When K2WCl6 (Fm-3m) is calculated with SevenNet-l3i5 (machine-learned potential), the volume is 28.4 Å³ per atom.